DFT results

GGA-PBEsol gives the In-Pt compound In3Pt2 (C2/m) an average volume per atom of 20 Å3/atom. HSE03 gives the Cr-Pt-Pd compound CrPt2Pd (P4/mmm) an average volume per atom of 15 Å3/atom.